compound	space group	case	functional	remark	electron effective mass [m0]	measured
Mg4Te2I3Br	Cm	-	HSE06+D3(BJ)	doubtful	0.33	-
Pb3SeO6	R-3	-	r2SCAN+rVV10	-	0.51	-
BaMgAg2Nb2O8	P-3, trigonal	-	HSE06	-	0.56	-
TeO2	Ima2, orthorhombic	applied [001]–[100] shear of +3%	PBEsol	-	0.45	-
GaAl2Se3	C2/m, monoclinic	at the lattice parameters of GaAl2Te3	r2SCAN-L	-	0.36	-
BaSrScFeO6	F-43m, cubic	-	r2SCAN+rVV10	not the ground state	0.91	-
C22H18B2	P21/c, monoclinic	pressurized to 8 GPa	rVV10	-	1.28	-
InGa5BN7	R3m, rhombohedral	-	PBEsol	-	0.16	-
6H-ZnS	P63mc	-	PBEsol	-	0.17	ZnS (phase not stated): electron mass = 0.28 m_e (300 K)
InF3	R-3c, rhombohedral	ε_biax = -3% in the (0001) plane	r2SCAN	-	0.49	-
In4SiO8	C2/m, monoclinic	pressurized to 16 GPa	r2SCAN	-	0.24	-
InAl3BN5	R3m, rhombohedral	-	mBJ	-	0.44	-
HfZr3O8	C222, orthorhombic	at the lattice parameters of HfTi3O8	WC	-	0.48	-
LuSbO4	P2/c	-	PBEsol	-	0.36	-
C2I4O2Pt2	C2/c, monoclinic	+1.6% (010) biaxial strain, out-of-plane dimension fixed	r2SCAN+D3(BJ)	doubtful	2.16	-
ZrTiSnS6	P3m1, trigonal	-	r2SCAN+rVV10	doubtful	0.95	-